- amorphous InGaZnO4, Ga atom (bonded to 5 O; 3.29 Å from the defect) at interstitial H (charge +1; as a hydroxyl; nearest metals Zn at 2.2 Å, Ga at 2.3 Å, In at 2.4 Å, In at 2.6 Å and Zn at 2.7 Å): HSE06 on r2SCAN geometries (remark: such values missed their lab check; a learned potential made the glass) C_Q(⁷¹Ga) -20.2 MHz